Calculated properties

Task: estimate the HSEsol result for Sr2CaSe3 [Cmcm] (+3.38% shear strain between [001] and [010]).
Answer: calculated minimum direct band gap 2.638 eV

Q: What does DFT (PBEsol) give for CaRhO6Br [P312]?
A: The Debye temperature derived from elastic moduli is 487.6 K.

Q: What does r2SCAN+SOC give for Ag3TlGa2Te6 [I-4, no. 82] (remark: doubtful: it includes the strain energy of another functional's geometry)?
A: The formation energy per atom is -0.27 eV atom⁻¹.

Task: estimate the DFT-LDA result for Au2AlGaO4 [R-3m, no. 166].
Answer: lowest Γ-point phonon frequency excluding acoustic modes (imaginary reported as negative) 57.79 cm^-1